Simulation summary

Task: estimate the r2SCAN meta-GGA result for CsLuHgTe3 in Cmcm, orthorhombic.
Answer: energy of formation -1.13 eV per atom

Q: What does HSE06 hybrid DFT give for K2S2O7 in Imm2, orthorhombic?
A: The energy of formation is -1.67 eV per atom.
In experiments on K2S2O7 (monoclinic, C2/c), the formation enthalpy is -1984.5 kJ/mol, or -1.8698 eV/atom (298 K).

Task: estimate the r2SCAN+D4 result for Pa2Mo2O11 in R-3m, rhombohedral.
Answer: energy of formation -2.90 eV per atom

Q: What does r2SCAN+rVV10 give for InTaS3I in Pmmn, orthorhombic?
A: The energy of formation is -0.61 eV per atom.

Task: estimate the r2SCAN meta-GGA result for Re3C in P-3m1.
Answer: energy of formation -0.05 eV per atom

Q: What does DFT (PBE) give for Cs5GdS4 in P42/nmc?
A: The energy of formation is -1.28 eV per atom.

Q: What does r2SCAN meta-GGA give for RbCrON in I212121?
A: The energy of formation is -1.23 eV per atom.

Task: estimate the r2SCAN+rVV10 result for monoclinic LaBiOS2.
Answer: energy of formation -1.98 eV per atom

Task: estimate the DFT (PBE) result for Ag2BaO2 in I4_1/amd, tetragonal.
Answer: energy of formation -1.14 eV per atom

Q: What does DFT (PBE) give for CaGdAg2Ge2 in P3m1, trigonal?
A: The energy of formation is -0.53 eV per atom.

Task: estimate the r2SCAN+U+rVV10 result for Tl3MoCl5 in C2, monoclinic.
Answer: energy of formation -1.10 eV per atom

Task: estimate the r2SCAN meta-GGA result for CuMnSeI in I2_12_12_1, orthorhombic.
Answer: energy of formation -0.52 eV per atom

Q: What does r2SCAN meta-GGA give for Sr4Ru3O12 in R-3, rhombohedral?
A: The energy of formation is -2.06 eV per atom.

Q: What does r2SCAN+rVV10 give for Cs2Cr3S4 in Cm, monoclinic?
A: The energy of formation is -1.12 eV per atom.

Task: estimate the r2SCAN meta-GGA result for Cs12Ag6F19 in P-1.
Answer: energy of formation -2.29 eV per atom

Q: What does r2SCAN meta-GGA give for ScTiSiP in Cmcm?
A: The energy of formation is -1.19 eV per atom.

Q: What does HSE06 hybrid DFT give for ThNF in P4/nmm?
A: The energy of formation is -2.99 eV per atom.

Task: estimate the r2SCAN meta-GGA result for Co2(BO3)(CO3) in P-1, triclinic.
Answer: energy of formation -1.61 eV per atom

Q: What does r2SCAN+rVV10 give for RbAlC in C2/m, monoclinic?
A: The energy of formation is 0.33 eV per atom.

Task: estimate the r2SCAN meta-GGA result for Li6VCl8 in Fm-3m.
Answer: energy of formation -2.00 eV per atom

Q: What does r2SCAN+rVV10 give for Na2RhCdIn in R3m, rhombohedral?
A: The energy of formation is -0.12 eV per atom.

Q: What does r2SCAN meta-GGA give for Co3B in Pnma?
A: The energy of formation is -0.11 eV per atom.

Q: What does r2SCAN+rVV10 give for KAs2Te in Pnma (no spin)?
A: The energy of formation is -0.51 eV per atom.

Task: estimate the r2SCAN+rVV10 result for Li2MgHgSb2 in P-4m2, tetragonal.
Answer: energy of formation -0.48 eV per atom

Task: estimate the r2SCAN+U result for FeB3O6 in P6_3/m, hexagonal.
Answer: energy of formation -2.35 eV per atom

Q: What does r2SCAN+rVV10 give for CaSnBr4 in Pmc21?
A: The energy of formation is -1.53 eV per atom.

Task: estimate the r2SCAN+rVV10 result for LiEuInS3 in Cmcm, orthorhombic.
Answer: energy of formation -1.42 eV per atom

Q: What does HSE06 hybrid DFT give for matlockite-type SrBrF?
A: The energy of formation is -3.24 eV per atom.

Q: What does r2SCAN meta-GGA give for CsTlAl2O4 in C2, monoclinic?
A: The energy of formation is -2.55 eV per atom.

Q: What does r2SCAN meta-GGA give for Ti3Mn2 in I4/mmm?
A: The energy of formation is -0.08 eV per atom.

Task: estimate the r2SCAN meta-GGA result for LiBeAs in R3m, rhombohedral.
Answer: energy of formation -0.54 eV per atom

Q: What does r2SCAN meta-GGA give for LiRhAs in P4/nmm, tetragonal?
A: The energy of formation is -0.69 eV per atom.